- B1 magnesium oxide, missing O atom complexed with a substitutional N impurity at the O site (v_O–N_O), charge +2, spin 1/2, about C2 symmetry, nucleus: Mg with 4 O at 1.96 to 2.09 Å and 1 N at 2.07 Å, 2.07 Å from the atom with the most spin, mean of 2 alike: HSE06 (remark: the isotropic part lacks core polarization) isotropic ²⁵Mg hyperfine coupling a 4.47 MHz, axial ²⁵Mg hyperfine coupling b (A∥ = a + 2b) -0.24 MHz